Ag$_4$Bi$_4$Ca$_4$ClGe$_4$H$_3$O$_3$Se$_{14}$ (space group #11) was studied in r2SCAN+rVV10, where its step in the vacuum level across a free layer equals 0.00 eV.